Calculated properties

| Formula | Symmetry | System | Method | Remark | Result |
|---|---|---|---|---|---|
| Rh2Ir | I4_1/amd, No. 141 | (001) surface plane, 5.7 Å thick | optB88-vdW | - | work function 5.1 eV |
| magnesium aluminium oxide (MgAl2O4) | Cmcm, No. 63 | Mo substitutional on Mg, site fraction 1/6 | DFT (r2SCAN) | - | net spin moment of the cell 4 μB; largest spin moment on one atom 2.442 μB |
| dilanthanum triselenide (La2Se3) | P2_1/m, No. 11 | - | DFT-PBEsol | - | volume 29 Å³ per atom |
| Cs2BaThS4 | P2/m | As substituting for S (next to 1 Th), 12.5% As | DFT (r2SCAN) | - | calculated widest gap near the Fermi level 0.936 eV; calculated gap between filled and empty levels 0.528 eV |
| SnPt4Zr4GeSi2 | Pm, No. 6 | - | rev-vdW-DF2 | doubtful | electron effective mass 1.07 electron masses |
| Cu2MoTi3 | P4/mmm, No. 123 | (101) surface plane, 11.8 Å thick | DFT (r2SCAN) | - | mean distance to the nearest neighbour 2.590 Å; distance between the film's outermost nuclei 10.61 Å; shortest distance between two atoms 2.501 Å |
| Rb2PoCl6 | I4/m, No. 87 | Te substitutional on Po, site fraction 1/4 | DFT (r2SCAN) | - | substitution energy 0.8 eV |
| Co8Mn3Si5 | Pm-3m, No. 221 | - | DFT (r2SCAN) | - | lattice constant a 5.571 Å |
| SnInBr3 | R3c, No. 161 | - | DFT-PBEsol | - | volume 36 Å³ per atom |
| ZnCo2Si | P4/mmm, No. 123 | - | r²SCAN+rVV10 | - | density of states within about 0.2 eV of the Fermi level 0.524 states/eV per atom; mean Fermi velocity 2.887 10⁵ m/s |
| Pd8Zr | Immm, No. 71 | - | PET-MAD-S 1.6 (machine-learned potential) | - | volume 16 Å³ per atom |
| CuRh6Mg5 | Immm, No. 71 | (001) surface plane, 19.4 Å thick | HSE12 | - | calculated band gap 0.0 eV |
| beta-YPS | C2/m, No. 12 | Ag substitutional on Y, 16.7% Ag substitution | DD-RSH-CAM | - | calculated gap between filled and empty levels 4.386 eV; net spin moment of the cell 2 μB; largest spin moment on one atom 0.990 μB |
| Fe5Co4Si3 | Imm2 | - | DFT-PBEsol | - | volume 11 Å³ per atom |
| Zn2Cd2SeTe3 | P3m1, No. 156 | Sb substitutional on Te (site 2 of 3), site fraction 1/12 | HSEsol | doubtful | net spin moment of the cell 0.000 μB; largest spin moment on one atom 0.000 μB |
| tetragonal zircon bismuth vanadium tetraoxide | - | Ga substitutional on Bi, site fraction 1/6 | hybrid DFT (HSE06) | - | calculated widest gap near the Fermi level 3.990 eV; calculated gap between filled and empty levels 3.990 eV |